First-principles data

gaseous IrOCl4, name: tetrachlorooxoiridium by ωB97M-V//ωB97X-D3(BJ) -> multiplicity of the electronic ground state 2
gaseous Cu(PF3)⁻, anion of: (trifluorophosphine)copper by ωB97M-V//ωB97X-D3(BJ) -> multiplicity of the electronic ground state 1
gaseous FeMe2⁺, cation of: dimethyliron by ωB97M-V//ωB97X-D3(BJ) -> multiplicity of the electronic ground state 4
gaseous RhF5 by ωB97M-V//PBE0-D3(BJ) -> ground-state spin multiplicity (2S+1) 3